With r2SCAN, we obtain for Mg-for-Si substitution at the (110) twin interface in MnP-type NiSi (X_Si substitutional at the GB, distance to GB plane 3.3 Å, one X atom per 0.68 nm²) (remark: not checked against measurements) an impurity segregation energy with respect to a substitutional lattice site in bulk NiSi (negative if bound) of 0.01 eV.